Simulation summary

PBEsol run on AlScIn2As4 (space group R3m), in the In2GaAlAs4 lattice finished: lowest optical phonon at the zone centre (negative if imaginary) = 12.01 cm⁻¹
PBEsol run on Al2TaTi3N2 (space group P3m1) finished: lowest optical phonon at the zone centre (negative if imaginary) = 88.81 cm⁻¹, resistivity from phonons at 300 K (in the basal plane) = 18.35 μΩ cm, resistivity from phonons at 300 K (along c) = 64.49 μΩ cm, electron-phonon coupling constant λ = 0.292, electrons' mean free path at 300 K = 6.724 nm